Calculated properties

compound	symmetry	case	theory	remark	result
the gas-phase dissociative ionization e⁻ + BH3(NMe3) → BH2(NMe3)⁺ + H + 2 e⁻	-	-	ωB97M-V//ωB97X-D3(BJ)	not checked against measurements	thermochemical threshold energy at 0 K 9.44 eV
clean W(110) vs. a-Si3N4 bearing 4.3 NH2/nm² and 4.3 NH/nm²	-	initial uptake of Mo(CO)6 after the inhibitor butanal (100 Pa; a layer with a one-molecule gap in each cell wherever it stays), partial pressure of the precursor: 10 Pa	transition-state theory on rev-vdW-DF2//r²SCAN+rVV10 (no better than guessing on published processes)	this method missed its lab check on sticking probabilities; first steps on ideal surfaces, not a film's selectivity; one patch of a glass that a learned potential made; the slab has a lower form; this approach missed its lab check on selectivity; uptake on W(110) may be too high	log10 of the uptake rate on W(110) over that on Si3N4 (150 °C) 13.2; log10 of the uptake rate on W(110) over that on Si3N4 (250 °C) 11.5; log10 of the uptake rate on W(110) over that on Si3N4 (350 °C) 10.3
amorphous In-Zn oxide (In:Zn = 1:1)	-	9 O atoms (those within 4 Å of the defect) at an O vacancy (charge +2; the missing O was bonded to 4 In; nearest metals In at 2.1 Å, In at 2.3 Å, In at 2.3 Å, In at 2.6 Å and Zn at 3.0 Å)	r2SCAN	not checked against measurements; a learned potential made the glass; without the cell's charged background, about 0.2 eV higher per unit of positive charge	mean initial-state O 1s binding-energy shift (relative to the same atoms without the defect) -0.07 eV
amorphous In-Ga-Zn oxide (In:Ga:Zn = 4:1:1)	-	O atom (bonded to 2 In, 1 Ga and 1 Zn at 1.96 to 2.10 Å), defect-free, quenched sample 4	HSE06 on r²SCAN geometries	such values missed their lab check; a learned potential made the glass	quadrupole coupling C_Q of ¹⁷O -2.40 MHz
C11b WSi2 with P substituted on Si sites at the (114)[1-10] symmetric tilt grain boundary	-	substitutional at a Si site 1.7 Å from the GB plane, one solute per 0.82 nm²	r2SCAN	not checked against measurements	segregation energy from a substitutional site in bulk WSi2 (negative if bound) -0.40 eV
V_O near the a-Al2O3/a-In3GaZn2O8 interface	-	2.2 Å into the amorphous Al2O3 from interface 1, total charge 0, reaction: the O vacancy + H2 → 2 H on its cations	HSE06	one path at one site in one model; may include a change elsewhere in the stack; not checked against measurements	reverse barrier 0.30 eV
two-atom system of uncharged Mn and Sr in free space	-	collision: head-on, energy: CM frame, electronic state: lowest found	scalar-relativistic PBE0	not checked against measurements	distance of closest approach (at 1 eV) 2.508 Å; distance of closest approach (at 3 eV) 1.948 Å; distance of closest approach (at 10 eV) 1.564 Å; distance of closest approach (at 30 eV) 1.296 Å; distance of closest approach (at 100 eV) 1.027 Å; distance of closest approach (at 300 eV) 0.804 Å
dissociation of adsorbed SiCl2 into adsorbed SiCl and an adsorbed Cl atom on Si-terminated MnP-type RhSi(011) (axes b < a < c)	-	-	harmonic transition-state theory on r²SCAN+rVV10//rev-vdW-DF2	the same calculation in rev-vdW-DF2 missed its lab check on barriers	log10 of the forward rate constant in s⁻¹ (200 °C) 9.5; log10 of the forward rate constant in s⁻¹ (300 °C) 10.1; log10 of the forward rate constant in s⁻¹ (400 °C) 10.5; log10 of the backward rate constant in s⁻¹ (300 °C, per site at unit coverages) 9.6; log10 of the reaction probability per collision from the gas (300 °C) 0.0
clean W(110)	-	Mo(CO)6 adsorbed on a full inhibitor layer of butyltrihydroxysilane (bound by Si(nBu)(OH)3 → SiC4H11O3* + ½ H2; 5.4 per nm²), less one molecule per cell,, 1.48 nm² periodic slab model	optB88-vdW//r²SCAN+rVV10	not checked against measurements; the reference layer relaxed to a lower form	molecular adsorption energy (negative if bound) -0.77 eV
AlCl3 adsorbed on bare zinc-blende ZnS(110)	-	adsorbed as the whole molecule, 0.82 per square nanometre	r²SCAN+rVV10	-	shortest bond from adsorbate Cl to surface Zn 2.50 Å; shortest bond from adsorbate Al to surface S 2.31 Å; largest change in Al-Cl bond length on adsorption 0.102 Å
bare Cu(111)	-	ordered monolayer of the thiol C6H6S (R-SH → RS* + ½ H2, R = phenyl), 4.55 molecules per nm², 2 per cell	r²SCAN+rVV10 on rev-vdW-DF2 geometries	this kind of calculation missed its lab check; without the metal adatoms that real thiolates bind; such changes were mostly too negative	change in work function on coating -1.36 eV
the gas-phase reaction FeCpMe(CO)2 → FeCp(CO)2 + Me	-	-	r²SCAN-D4//PBE0-D3(BJ)	-	bond dissociation enthalpy at 298 K 175.2 kJ/mol
two-atom system of uncharged Na and Pt in free space	-	lowest electronic state found, unrestricted calculation	scalar-relativistic r²SCAN	-	expectation value of S² (0.6 Å apart) 0.76; expectation value of S² (0.7 Å apart) 8.75; expectation value of S² (0.8 Å apart) 1.14; expectation value of S² (0.9 Å apart) 0.76; expectation value of S² (1 Å apart) 0.75; expectation value of S² (1.1 Å apart) 0.75
CH3CH(CH3)O overlayer on the Al-terminated (110) face of γ-TiAl	-	periodic surface cell of 1.37 square nanometres	rev-vdW-DF2	the surface itself rearranges; at best metastable in rev-vdW-DF2; may be far too high, as forms that rebuild the surface were set aside	work function (8.8 per nm²) 2.67 eV; mean Bader charge per adsorbate (8.8 per nm²) -0.96 e
zinc- and zirconium-codoped wurtzite GaN, with 25% and 25% of cation sites occupied, respectively	-	0 GPa, Ga24Zn12Zr12N48 quasirandom supercell, single configuration	r²SCAN+rVV10	-	effective coordination number of N 3.9; mean bond length of N 2.002 Å
interstitial H in amorphous InGaZnO4 (cooling rate of 3 × 10¹² K/s)	-	-	HISS	a learned potential made the glass; not checked against measurements; in r2SCAN it would probably ionise first at some sites	standard deviation over sites of the lowest single-hop barrier (charge -1, H moves among the metals) 0.40 eV
gas-phase transition structure for abstraction by H from SiH3I, forming SiH3 and HI	-	doublet-state reaction	ωB97X-D3(BJ)	-	Si-I distance (breaking bond) 2.66 Å; Si-I Mayer bond order (breaking bond) 0.71; H-I distance (forming bond) 1.80 Å; H-I Mayer bond order (forming bond) 0.61
gaseous YCp3(OH2)	-	-	PBE0-D3(BJ)	-	shortest Y-C distance (centre to ligand) 2.665 Å; longest Y-C distance (centre to ligand) 2.766 Å; Y-O distance (centre to ligand) 2.474 Å; intrinsic atomic orbital charge on the central Y 1.22 e; Bader charge on the central Y 1.98 e
non-crystalline TiO2 with 4.1 surface OH groups per square nanometer	-	inhibitor layer of ethanol (bound by EtOH + OH* → C2H5O* + H2O), 1.46 nm² periodic slab model	rev-vdW-DF2//r²SCAN+rVV10	r2SCAN+rVV10 missed its lab check on layers' densities and losses; one patch of a glass that a learned potential made; sensitive to the site	saturation coverage (until sites run out or further molecules gain over 0.6 eV less than the first) 4.1 molecules per nm²
gas-phase ion-pair formation e⁻ + Ge(allyl)Cl3 → GeCl3⁻ + allyl⁺ + e⁻	-	-	r²SCAN-D4//ωB97X-D3(BJ)	not checked against measurements	thermochemical threshold energy at 0 K 6.92 eV
Cu2O(100) with 5.6 bridging OH per nm² (a model of copper's native oxide)	-	reaction Hf(NMe2)4 → Hf(NMe2)3* + NMe2* (Hf(NMe2)4 = tetrakis(dimethylamido)hafnium) at a full inhibitor layer of butylphosphonic acid (bound by BuPO3H2 + OH* → PC4H10O3* + H2O; 5.6 per nm²), less one molecule per cell,, 1.43 nm² cell, gas at 10 Pa	transition-state theory on r²SCAN+rVV10	not checked against measurements; from a constrained structure, not a true saddle; the reference layer relaxed to a lower form; with estimated vibrations	log10 of the prefactor of the reaction from the adsorbed state in s⁻¹ (250 °C) 9.9; log10 of the rate constant of the reaction from the adsorbed state in s⁻¹ (250 °C) -60.4
ruthenium metal	P6_3/mmc	randomly placed interstitial B atoms, 6.2 defects per 100 lattice sites, static lattice, directionally averaged	PBEsol + Kubo-Greenwood	not checked against measurements	residual resistivity 17.9 μΩ cm; residual resistivity per defect concentration 2.9 μΩ cm per % of sites
wurtzite Al0.75Sc0.25N with Zr on 6.25% of the cation sites and compensating vacancies on 2.08% of the cation sites	-	(0001) film at 0% biaxial strain, one quasi-random Al32Sc12Zr3N48 cell, single domain	r²SCAN+rVV10	not checked against measurements	elastic constant C11 303 GPa; elastic constant C12 154 GPa; elastic constant C13 127 GPa; elastic constant C33 220 GPa; elastic constant C44 106 GPa
two-atom system of uncharged Br and Bi in free space	-	Φ = V/VC, with VC the bare-nucleus Coulomb repulsion, lowest electronic state found	scalar-relativistic r²SCAN	not checked against measurements; lacks spin-orbit coupling, which matters here	screening function (1.1 Å apart) 0.00449; screening function (1.2 Å apart) 0.00325; screening function (1.3 Å apart) 0.00236; screening function (1.4 Å apart) 0.00170; screening function (1.5 Å apart) 0.00121; screening function (1.6 Å apart) 0.000839
one In atom on free-standing monolayer h-BN with a single B vacancy, at 2% biaxial tension	-	-	RPBE on r²SCAN+rVV10 geometries	the same calculation in r2SCAN+rVV10 missed its lab check	binding energy (at its deepest site, against the free atom, positive if bound) 4.95 eV; energy relative to the free atom (at the transition state for passing through) -4.03 eV
hexagonal wurtzite Zn0.67Mg0.33O(0001) slab between the N-terminated (111) surfaces of two NbN electrodes shorted together	-	8-cation-plane alloy film, zigzag-chain minority-cation order, NbN (rock salt) strained to match, abrupt contacts, single-domain state, planes indexed from the contact P points away from	r²SCAN+rVV10	not checked against measurements; an electrode reconstructed	out-of-plane polar cation-anion offset in cation plane 1 0.56 Å; out-of-plane polar cation-anion offset in cation plane 2 0.61 Å; out-of-plane polar cation-anion offset in cation plane 3 0.61 Å; out-of-plane polar cation-anion offset in cation plane 4 0.61 Å; out-of-plane polar cation-anion offset in cation plane 5 0.61 Å; out-of-plane polar cation-anion offset in cation plane 6 0.61 Å
aqueous equilibrium [Ce(H2O)8]³⁺ + Br⁻ ⇌ [CeBr(H2O)8]²⁺	-	-	ωB97M-V/C-PCM//B3LYP-D4 with no outer waters	the same calculation in ωB97M-V/SMD missed its lab check	log10 of the binding constant at 25 °C 8.0
reaction Mo(PhEt)2* → Mo(cyclo[C(CHCH3)CHCHCHCHCH])(PhEt)* + H* on Mo(110) precovered with 4.6 CN per nm²	-	1.75 nm² cell, PhEt: ethylbenzene	harmonic transition-state theory on optB88-vdW//rev-vdW-DF2	the same calculation in rev-vdW-DF2 missed its lab check on clean surfaces' barriers	log10 of the forward rate constant in s⁻¹ (200 °C) 7.2; log10 of the forward rate constant in s⁻¹ (300 °C) 8.2; log10 of the forward rate constant in s⁻¹ (400 °C) 8.9; log10 of the backward rate constant in s⁻¹ (300 °C, per site at unit coverages) 5.0
one Pd atom on free-standing monolayer 1T-PtS2 with one S vacancy in the upper face	-	where it lands from below	r²SCAN+rVV10	this method missed its lab check	height above the sheet's mid-plane -2.40 Å
diamond-cubic germanium	-	substitutional Pb, uncharged	HSE06 (partly with r²SCAN force constants) + T-matrix and Boltzmann transport	the same calculation in r2SCAN missed its lab check	threshold defect concentration (lowering the lattice thermal conductivity at 300 K by 10%) 7.1e+18 cm⁻³; threshold defect concentration (lowering the lattice thermal conductivity at 300 K by 50%) 1.7e+20 cm⁻³
non-crystalline SiO2 with 4.1 surface OH groups per square nanometer	-	reaction O-H* + Hf(MeCp)2Me(OMe) → O-Hf(MeCp)2Me* + MeOH (Hf(MeCp)2Me(OMe) = methoxo(methyl)bis(methylcyclopentadienyl)hafnium) at a full inhibitor layer of trimethoxy(propyl)silane (bound by Si(nPr)(OMe)3 + H* → SiC5H13O2* + CH4O; 2.8 per nm²), 1.45 nm² periodic slab model	r²SCAN+rVV10	not checked against measurements; from a constrained structure, not a true saddle; one patch of a glass that a learned potential made; the slab has a lower form	transition-state energy (relative to the separated reactants) 3.44 eV; activation barrier (from the adsorbed state) 4.14 eV; shift of the transition-state energy by the inhibitor (inhibited less uninhibited surface, each at its best site) 4.25 eV
F on O's site in a stack of amorphous Al2O3 between Ru(0001) electrodes	-	2.4 Å from the electrode's outer plane at interface 1, at a site bonded to 2 Al + 1 Ru, 10.5×10¹³ per cm²	r2SCAN	one site in one model	number of Bader electrons that the electrode gains from the defect 0.52; length of the F atom's shortest bond, to Al 1.8 Å; Bader charge of the F atom -0.94 e